DD-PBE0 on r2SCAN geometries gives nickel interstitial in amorphous Si2N2O (cell average, taking the minimum-energy configuration from each cell) (remark: not checked against measurements; a learned potential made the glass; the guest binds to a flaw of the glass in some cells; this method may prefer other sites) a transition level above valence band (0/-1) of 3.63 eV. DFT-r2SCAN predicts that a Ga–Na defect pair (Ga_Mg–Na_Mg) in periclase (magnesium oxide) (lowest formation energy configuration for each q) (remark: the pair may not be bound; not checked against measurements) has a transition level above valence band (0/-2) of 5.27 eV, a pressure coefficient of the transition level's height above the valence band (0/-2) of 55 meV/GPa and a pressure coefficient of the transition level's depth below the conduction band (0/-2) of 6 meV/GPa. HISS predicts that a Hg substitutional on Ti in tetragonal STO in #140 (total spin moment of 1 μB in the -1 charge state and 0 μB in the -2 charge state) (remark: one charge is never the lowest (negative U); depends on the cell's size; may include a distortion of the host itself; this method missed its lab check) has a transition level above valence band (-1/-2) of 1.32 eV and a transition level below conduction band (-1/-2) of 2.73 eV. DFT-r2SCAN gives an In–vacancy defect pair (In_Zn–v_Zn) in zincite (zinc oxide) (total spin moment of 1 μB in the 0 charge state and 0 μB in the -1 charge state) (remark: this method missed its lab check) a transition level above valence band (0/-1) of 0.27 eV and a transition level below conduction band (0/-1) of 0.99 eV. dielectric-dependent range-separated hybrid r2SCAN predicts that an adatom of Si on free-standing monolayer 1T-HfS2 (remark: such values missed their lab check) has a transition level above valence band (+2/+1) of 1.93 eV, a transition level below conduction band (+2/+1) of 1.13 eV, a transition level relative to the vacuum level (+2/+1) of -5.57 eV, a transition level above valence band (+1/0) of 2.13 eV, a transition level below conduction band (+1/0) of 0.93 eV and a transition level relative to the vacuum level (+1/0) of -5.37 eV. G0W0 from r2SCAN + r2SCAN+rVV10 relaxation energies gives interstitial Ti in rhombohedral Bi2Te3 in R-3m (remark: a lower state may be missing; spin-orbit coupling matters here, and is left out; less sure for a partly filled d or f shell; a charge may not be stable; not converged with the cell's size; not checked against measurements) a transition level above valence band (+4/+3) of 0.25 eV. r2SCAN+rVV10 with spin–orbit coupling gives Hf on Mo's site beside O on S's site in free-standing monolayer 2H-MoS2 (remark: such values missed their lab check) a transition level above valence band (-1/-2) of 1.75 eV, a transition level below conduction band (-1/-2) of -0.02 eV and a transition level relative to the vacuum level (-1/-2) of -4.37 eV. DFT-r2SCAN predicts that a C–Ge defect pair (C_Si–Ge_Si) in β-silicon nitride (total magnetic moment 0 μB for q = 0 and 1 μB for q = -1, metastable configuration at q = 0) (remark: this method missed its lab check) has a transition level above valence band (0/-1) of 3.33 eV and a transition level below conduction band (0/-1) of 1.66 eV.